First-principles data

WC gives AlCdGaS4 [C2, #5] (remark: doubtful: it includes the strain energy of another functional's geometry) an energy of mixing from CdGa2S4 and CdAl2S4 in the I-4 structure of 0.543 meV/atom.